DFT results

At the vdW-DF3-opt2 level, CO2 in Pbcn shows a calculated bandgap energy of 6.4 eV.
At the AM05 level, MgIr2Sn2 in P4/nmm shows a calculated bandgap energy of 0.0 eV.
According to QSGW, CdSc2SnO6 in R3 (on the lattice of MgSc2SnO6) has a calculated bandgap energy of 5.8 eV.
At the PBEsol+DMFT level, Cd4Mn6TeS3Se6 in Pm (on the lattice of Cd4Zn6TeS3Se6) shows a calculated bandgap energy of 1.2 eV.
According to optB88-vdW, LiSc₂BiO₆ in R3, No. 146 (-1.5% biaxial strain in the (0001) plane) has a calculated bandgap energy of 2.6 eV.
At the HSE06 level, WRh in Amm2, No. 38 shows a calculated bandgap energy of 0.0 eV. Experimentally, WRh (phase not stated) has a band gap of 0 eV (a metal, no gap).
According to PBEsol0, AuBiTe in C2/c, No. 15 (+1.6% biaxial strain in the (001) plane) has a calculated bandgap energy of 0.9 eV.
At the r2SCAN level, TiTaRe₂Mo₂ in Imm2, No. 44 shows a calculated bandgap energy of 0.0 eV.